Simulation summary

PBEsol predicts that antiperovskite Sc3InC (relaxed using the r2SCAN functional) (remark: its Fermi surface is small, so slight doping could change this greatly) has a mean Fermi velocity of 2.02 ×10⁵ m/s.

r²SCAN ΔSCF gives an O atom (neighbours Ga at 1.86 Å (which has 4 O), Zn at 1.95 Å (4 O), Zn at 1.97 Å (4 O)) in amorphous oxide with a metal composition of In:Ga:Zn = 2:2:1 (defect-free quenched configuration #5) (remark: not checked against measurements; a learned potential made the glass) a core-level O 1s binding-energy shift (relative to its element's mean in the defect-free film) of -0.10 eV.

r²SCAN with a full core hole gives an O atom (of a hydroxyl; neighbours Ga at 1.96 Å (which has 5 O), Zn at 2.12 Å (4 O), In at 2.40 Å (5 O); H at 0.996 Å; 1.0 Å from the defect) at interstitial H (charge +1; as a hydroxyl; nearest metals Ga at 2.5 Å, Zn at 2.6 Å, Zn at 2.7 Å, In at 2.7 Å and Zn at 3.1 Å) in InGaZnO4 in the amorphous phase (smeared by 1 eV, energy axis anchored to the peak position measured for ZnO) (remark: such values missed their lab check; a learned potential made the glass) an onset of the O K-edge absorption (where the cross-section reaches 0.25 Mb) of 533.22 eV, a centroid of the O K-edge absorption (over 528 to 548 eV) of 539.58 eV, a peak energy of the O K-edge absorption (1st of 3 peaks) of 536.6 eV, a peak energy of the O K-edge absorption (2nd of 3 peaks) of 538.8 eV and a peak energy of the O K-edge absorption (3rd of 3 peaks) of 543.5 eV.

LAK on r²SCAN geometries predicts that an In atom (with a share of the trapped electrons; neighbours O at 2.09, 2.14, 2.14 and 2.28 Å; nearest metal In at 3.08 Å; 1.81 Å from the defect) at an O vacancy holding one H (charge -1; as H on metal; the missing O was bonded to 3 In; nearest metals In at 1.8 Å, In at 1.9 Å, In at 2.2 Å, In at 3.5 Å and In at 3.5 Å) in In2O3 in the amorphous phase (remark: such values missed their lab check, which had only other elements; a learned potential made the glass; it may ionize in a larger cell; metals trap two of the electrons, and in HSE06 such forms are almost never as stable as charge +1) has a quadrupole coupling C_Q of ¹¹⁵In of -212 MHz and a field-gradient asymmetry η of 0.81.

HSE06 predicts that the (120) twin boundary in monoclinic ZrO2 (remark: not checked against measurements) has a work of separation of 1.86 J/m².

r²SCAN + T-matrix and Boltzmann transport gives Fe_i in monoclinic HfO2 (P21/c, monoclinic) (charge state +3, 3 unpaired electrons, free-carrier scattering neglected, defect concentration 1 × 10²⁰ cm⁻³, directionally averaged) (remark: this method missed its lab check on dopants that give free carriers; the defect's scattering is probably a little low; leaves out scattering by the defect's spin or reorientation; the host's anharmonic force constants fit less well than usual) a lattice thermal conductivity at 200 K of 14.7 W/(m K), a lattice thermal conductivity at 400 K of 7.95 W/(m K) and a lattice thermal conductivity at 600 K of 5.64 W/(m K).

r²SCAN-D4//ωB97X-D3(BJ) predicts that the gas-phase dissociative electron attachment e⁻ + MoF2Cl4 → MoFCl4⁻ + F (remark: not checked against measurements) has a thermochemical threshold energy at 0 K of -0.36 eV.

r²SCAN-D4//ωB97X-D3(BJ) predicts that the gas-phase ion-pair formation e⁻ + GaMe2(StBu) → GaMe(StBu)⁺ + CH3⁻ + e⁻ (remark: not checked against measurements) has a thermochemical threshold energy at 0 K of 9.14 eV.

r²SCAN+rVV10 gives the reaction O-H* + HfCp(OMe)3 → O-Hf(OMe)3* + CpH (HfCp(OMe)3 = (cyclopentadienyl)trimethoxohafnium) on native copper oxide modeled as Cu2O(100) with 5.6 bridging OH nm⁻² (1.43 nm² surface unit cell) a H-C distance at the transition state (a bond that the reaction forms) of 1.32 Å, a Hf-O distance at the transition state (a bond that the reaction forms) of 2.11 Å, a O-H distance at the transition state (a bond that the reaction breaks) of 1.34 Å and a lower bound on the transition state's imaginary frequency of 987 cm-1.

ωB97M-V//r²SCAN+rVV10 gives the reaction ZnCl2* + pyridine(g) → ZnCl2(py)* (py = pyridine) at a top Zn atom (originally bonded to 3 O) on bare wurtzite ZnO(10-10) (1.34 nm² cell) (remark: not checked against measurements; a state may be metastable) a reaction energy of the ligand's uptake of -1.29 eV.

r²SCAN+rVV10 predicts that SrTiO3 (perovskite, 4 f.u.) with 1 Zn-for-Ti and 2 Ta-for-Ti substitutions (stress-free P1 cell, most stable ordering found, pseudocubic frame with a ≤ b ≤ c) (remark: not checked against measurements; functionals disagree on whether it's polar; omits the quantum motion that keeps real SrTiO3 non-polar; includes local shifts around the defects) has a mean polar displacement of Ti along a of 0.011 Å, a mean polar displacement of Ti along b of 0.001 Å and a mean polar displacement of Ti along c of 0.007 Å.

PBE0-D3(BJ)/SMD//B3LYP-D4 with 12 explicit outer waters gives the dissociation of aqueous [SnCl3(OH)(H2O)2] into H⁺ and [SnCl3(OH)2(H2O)]⁻ (remark: the same calculation in ωB97M-V/SMD missed its lab check; the method's mean absolute error on like measurements is 2.2 log units) a pKa at 25 °C of 4.6.

r²SCAN on r²SCAN+rVV10 geometries gives the reaction Si-N + HCl → Si-Cl + H-N of one molecule with one Si-N bond in Si3N4 glass (single reaction site picked for a low TS: breaking bond 1.77 Å, first shell of attacked Si 4 N, first shell of leaving N 3 Si, angles to the bond at leaving atom 108° and 123°) (remark: the same calculation in r2SCAN+rVV10 missed its lab check on reaction energies; a learned potential made the glass; the molecule splits at another bond first; the attacked bond doesn't fully break) a reaction energy (from the free gas and the empty glass, negative if favourable) of 1.77 eV.

PBE0-D3(BJ)//ωB97X-D3(BJ) predicts that gaseous SiCl3(NCO) (name: trichloro(isocyanato)silane) (remark: not checked against measurements) has a vertical ionization energy of 11.21 eV, an adiabatic ionization energy of 10.96 eV, an adiabatic electron affinity of 0.80 eV and an anion vertical detachment energy of 2.99 eV.

r²SCAN-D4//ωB97X-D3(BJ) gives the gas-phase dissociative ionization e⁻ + SiCl3(NEtMe) → SiCl2(NEtMe) + Cl⁺ + 2 e⁻ (remark: not checked against measurements) a thermochemical threshold energy at 0 K of 17.61 eV.

RPBE//r²SCAN+rVV10 gives the etch step (*O)3ZrF + HCl(g) → (*O)2ZrClF···*OH (HCl adding across the Zr-O back bond; Zr in place of the reacting Si atom) on α-cristobalite SiO2(101) at a single-silanol coverage of 4.9 groups/nm² (1.63 nm² supercell) (remark: not checked against measurements; a lower adsorbed state, with the proton already passed, may exist) an adsorption energy before reaction (negative if bound) of 0.02 eV.

harmonic transition-state theory on RPBE//rev-vdW-DF2 predicts that the dissociation of adsorbed HI into H and I adatoms on Si-terminated IrSi(011) (lattice constants b < a < c) (remark: the saddle is mainly another motion than the bond's breaking) has a log10 of the backward rate constant in s⁻¹ (300 °C, per site at unit coverages) of 0.4 and a log10 of the reaction probability per collision from the gas (300 °C) of -3.7.

CCSD(T)//ωB97X-D3(BJ) predicts that CHBr⁺ formation from gas-phase CH2Br (e⁻ + CH2Br → CHBr⁺ + H + 2e⁻) (remark: not checked against measurements) has a thermochemical threshold energy at 0 K of 13.29 eV.

r²SCAN+rVV10 gives the reaction AsH3(g) → AsH2* + H* (dissociative adsorption) at the two atoms of one dimer (bare As and bare As) on bare GaAs(001)-c(4×4) (β structure) (for the centre dimer of a block in a cell of 1.28 nm²) a As-As distance at the transition state (a bond that the reaction forms) of 2.96 Å, a H-As distance at the transition state (a bond that the reaction forms) of 1.55 Å, a As-H distance at the transition state (a bond that the reaction breaks) of 2.37 Å and a lower bound on the transition state's imaginary frequency of 523 cm-1.

rev-vdW-DF2 gives Al(C2H5)I2 adsorbed on the Al-terminated θ-CuAl2(001) surface (remark: this method missed its lab check on binding energies) a harmonic free energy of adsorption at 10 Pa (200 °C) of -0.60 eV, a harmonic free energy of adsorption at 10 Pa (300 °C) of -0.33 eV and a harmonic free energy of adsorption at 10 Pa (400 °C) of -0.05 eV.

RPBE on r²SCAN+rVV10 geometries gives Zr adatom on free-standing graphene with a divacancy having 4 edge C atoms substituted by O (remark: the same calculation in r2SCAN+rVV10 missed its lab check; a lower state that displaces an atom of the sheet isn't counted) a binding energy (at its deepest site, against the free atom, positive if bound) of 4.92 eV and an energy relative to an adatom on the pristine sheet (at its deepest site) of -3.53 eV.

detailed balance with unit sticking on optB88-vdW//rev-vdW-DF2 predicts that CH2NH adsorbed on the Si-terminated TaSi2(10-12) surface (remark: the same calculation in rev-vdW-DF2 missed its lab check on binding energies; the surface itself rearranges) has a log10 of the desorption rate constant in s⁻¹ (200 °C) of -3.2, a log10 of the desorption rate constant in s⁻¹ (300 °C) of 0.5 and a log10 of the desorption rate constant in s⁻¹ (400 °C) of 3.0.

transition-state theory on optB88-vdW//r²SCAN+rVV10 (no better than guessing on published processes) predicts that the initial uptake of HfI4 after the inhibitor bis(dimethylamino)dimethylsilane (100 Pa; a full layer wherever it stays) on clean tungsten (110) versus OH-terminated amorphous SiO2 (4.1 OH/nm²) (p_precursor = 10 Pa) (remark: r2SCAN+rVV10 missed its lab check on sticking probabilities; first steps on ideal surfaces, not a film's selectivity; one patch of a glass that a learned potential made; the limits are for a further step that takes 1 s or no time; the reference surface relaxed to a lower form; the slab has a lower form; this approach missed its lab check on selectivity; uptake on SiO2 may be too high; uptake on W(110) is rough) has a lower limit of log10 of the uptake rate on W(110) over that on SiO2 (150 °C) of -11.3, a lower limit of log10 of the uptake rate on W(110) over that on SiO2 (250 °C) of -8.9, a lower limit of log10 of the uptake rate on W(110) over that on SiO2 (350 °C) of -7.4, a upper limit of log10 of the uptake rate on W(110) over that on SiO2 (150 °C) of -3.3, a upper limit of log10 of the uptake rate on W(110) over that on SiO2 (250 °C) of -2.5 and a upper limit of log10 of the uptake rate on W(110) over that on SiO2 (350 °C) of -2.0.

HSE06 ΔSCF on r²SCAN geometries predicts that a Ga atom (neighbours O at 1.81, 1.81 and 1.97 Å; H at 1.58 Å; nearest metal In at 2.91 Å; 1.58 Å from the defect) at an O vacancy holding one H (charge +1; as H on metal; the missing O was bonded to 1 In, 1 Ga and 1 Zn; nearest metals Ga at 2.0 Å, Zn at 2.0 Å, In at 2.2 Å, In at 3.2 Å and In at 3.3 Å) in amorphous In-Ga-Zn oxide (In:Ga:Zn = 4:2:3) (remark: not checked against measurements; a learned potential made the glass; includes a lasting rearrangement of the glass; without the cell's charged background, about 0.2 eV higher per unit of positive charge) has a core-level Ga 2p binding-energy shift (relative to its element's mean in the defect-free film) of 0.36 eV.